TiIrPtAl (I-4m2), (001) surface, ending in half a plane of IrPt over TiAl / r2SCAN / γ_surf 2.51 J/m2
Co3Si4 (C2/m), (010) surface, ending in Co3Si4 over Co3Si4 / r2SCAN / γ_surf 1.95 J/m2
La₂Si₄Y₃ (P2₁/c), (001)-oriented surface, top layer a half layer of Y, then La / r2SCAN / γ_surf 1.05 J/m2
Hf2Al (I4/mcm), (101) surface, ending in Hf over Al / r2SCAN / γ_surf 1.97 J/m2
CuP₁₅ (P1̄), (001)-oriented surface, top layer P, then 2 P / r2SCAN+rVV10 / γ_surf 0.21 J/m2
PS₄SnTl (Pna2₁), (100)-oriented surface, top layer S, then S and Tl / r2SCAN+rVV10 / γ_surf 0.31 J/m2
monoclinic Ba₂BiO₆Ta, (111)-oriented surface, top layer O, then O and O / r2SCAN / γ_surf 0.61 J/m2
Cu₂HgSe₄Sn (Pmn2₁), (110)-oriented surface, top layer Se, then Hg / r2SCAN+rVV10 / γ_surf 0.34 J/m2
CoGa4 (Im-3m), (100) surface, ending in half a plane of Ga over Co / r2SCAN / γ_surf 1.15 J/m2
2H-barium nickelate, (202̄1)-oriented surface, top layer a half layer of Ni, then O / r2SCAN+U / γ_surf 1.44 J/m2
CaIrO3 (P6322), (10-10) surface, ending in Ca over 2 O / r2SCAN / γ_surf 0.82 J/m2
MnSiN2 (Pna21), (010) surface, ending in N over MnSi / r2SCAN / γ_surf 2.10 J/m2